Simulation summary

r²SCAN run on CaGdPt2 (space group P4/mmm, #123), (103) facet finished: work function φ = 3.22 eV
r2SCAN+rVV10 run on Hg2CdSe2S (space group Cmc2_1, #36) finished: D_calc = 7.05 g/cm³, energy relative to competing phases = 39 meV atom⁻¹, cohesion energy = 2.27 eV per atom
r²SCAN run on Hf6Ge11 (space group P1), interstitial He finished: net cell magnetic moment change ΔM for one added He atom = 0.00 μB
r2SCAN+rVV10 run on Y2ZrO4F2 (space group P-3m1, #164) finished: volume per atom = 12.3 Å³ per atom
r²SCAN run on Al3RuO6 (space group R-3, #148) finished: D_calc = 5.10 g/cm³, energy relative to competing phases = 77 meV atom⁻¹, cohesion energy = 6.08 eV per atom
r2SCAN+rVV10 run on RbCd2AlTe4 (space group I-42m, #121) finished: compression modulus = 28 GPa
HSE run on Hf3SiO8 (space group I-42m, #121) finished: calculated band gap Eg = 6.33 eV
r2SCAN+rVV10 run on Na3Mo3Sb2As (space group P2_1/m, #11), nonmagnetic calculation finished: formation enthalpy = -0.26 eV per atom